First-principles data

At the SevenNet-l3i5 (machine-learned potential) level, Ca3MgO [Pm-3m, cubic] shows a lowest optical phonon frequency at Γ (imaginary shown as negative) of 129.9 cm⁻¹. At the MACE-MPA-0+D3(BJ) (machine-learned potential) level, Ca3Lu4O9 [R32] shows a V/N of 14.2 Å3/atom. At the SOGGA level, Ti2Ag3 [C2/m] shows a magnetic moment per atom of 0.40 μB/atom. According to HSE, MgMo2Rh3 [P4/mmm, tetragonal] has a V/N of 14.4 Å3/atom. At the SCAN+rVV10 level, Zn4Hg2Se2TeS3 [C2] shows a calculated lowest direct band-gap energy E_dir of 0.803 eV. At the PET-OMat-S (machine-learned potential) level, Ti4AuInN2 [P-6m2, hexagonal] shows an elastic stiffness c44 of 77.66 GPa, a Poisson's ratio (Voigt–Reuss–Hill average) of 0.268, an isotropic aggregate VP of 5.671 km s⁻¹, a transverse acoustic velocity vT in polycrystalline form of 3.193 km s⁻¹ and a Debye temperature (elastic) of 438.2 K. At the PBEsol+SOC level, CaPtCu2 [R3m, rhombohedral] (at the lattice parameters of CaNiCu2) shows a density of states within about 0.2 eV of the Fermi energy of 0.399 states/eV per atom. At the GGA-PBEsol level, K2CaSn2S4 [C2/m, monoclinic] (+3.6% equibiaxial strain in (100), other strain components zero) shows a lowest optical phonon frequency at Γ (imaginary shown as negative) of 41.54 cm⁻¹. According to GGA-PBEsol, wolframite-type magnesium wolframate [P2/c, monoclinic] (under +1.12% shear between [100] and [010]) (remark: without LO-TO splitting) has a top zone-centre optical mode of 902 cm⁻¹. In experiments on unstrained MgWO4 (wolframite, P2/c), the highest zone-centre phonon is 916.8 cm⁻¹ (298 K, highest Raman-active mode, Ag; infrared modes not listed, Raman spectroscopy). At the LDA level, Cu2TeBr6 [R-3] (+2.4% uniaxial strain along [1-100], other dimensions held) shows a calculated bandgap energy of 1.37 eV. According to GGA-PBEsol, LiSi2P3 [Imm2] has a V/N of 18.8 Å3/atom. According to GGA-PBEsol, RbCsI2Se6 [Pm, monoclinic] (remark: without LO-TO splitting) has a top zone-centre optical mode of 304 cm⁻¹.